Calculations on Mg7HgS2Te6 (Pm) with HSE06 hybrid DFT (remark: doubtful: it includes the strain energy of another functional's geometry) yield an energy of mixing from Mg4STe3 and Hg4STe3 in the R3m structure of -10.08 meV/atom.
With DFT-LDA, we obtain for MgHg7S2Te6 (Pm) (remark: doubtful: it includes the strain energy of another functional's geometry) an energy of mixing from Mg4STe3 and Hg4STe3 in the R3m structure of -9.389 meV/atom.